Simulation summary

With r2SCAN+rVV10, we obtain for the reaction Ti-O + H2O → Ti-OH + H-O of one molecule with one Ti-O bond in amorphous TiO2 (at one 1.77 Å bond picked as typical, with the attacked Ti bonded to 6 O, and the leaving O to 2 Ti at an angle of 155° to the bond, at the transition state) (remark: a learned potential made the glass; other bonds change too; the attacked bond doesn't fully break) a distance of the departing oxygen atom from the attacked titanium atom of 1.94 angstrom, a Ti···O separation of the attacked centre and the guest molecule's O of 2.21 angstrom, a d(O_molecule–H_transferred) of 1.59 angstrom and a distance of the transferred hydrogen atom from the leaving oxygen atom of 1.01 angstrom.